Simulation summary

1. α-cristobalite SiO2(101) surface with 4.9 Si-CH3 groups per nm², Cl atom (bonded to Si of the surface) of reacted Cl2 (split into CH3Cl (with CH3 from the slab, with no bond to the surface) and Cl (on Si)), adsorbed at an areal density of 0.61/nm²: r2SCAN+rVV10 (remark: other products may be lower) bond length Cl-Si (to the surface) 2.05 Å, height above the adsorbate-free surface's top heavy atom -0.3 Å
2. clean Co(0001), Cl atom (in ClSi; bonded to Si) of reacted Si2Cl6 (split into Cl3Si2 (on Co) and 3 × Cl (on Co)), adsorbed at an areal density of 1.19/nm²: r2SCAN+rVV10 (remark: other products may be lower) bond length Cl-Si 2.04 Å, height above the adsorbate-free surface's top heavy atom 3.7 Å